{"compound": "STeW", "system": "2D slab, two layers, turned 180°, S over W", "method": "LDA", "remark": "doubtful: the gap is so narrow that the bands may be crossed or inverted", "computed band gap [eV]": 0.06}
{"compound": "YbNiPtAs2", "space_group": "P4/mmm", "system": "2 + 2 superlattice", "method": "HSEsol", "computed band gap [eV]": 0.00}
{"compound": "Mo2NiPt", "space_group": "Pmm2", "system": "3 + 3 superlattice", "method": "HSE06", "computed band gap [eV]": 0.00}
{"compound": "MgCu2SnS4", "space_group": "P-42m", "method": "HSE06", "computed band gap [eV]": 1.21, "experiment": "MgCu2SnS4 (I-42m): band gap 1.6 eV"}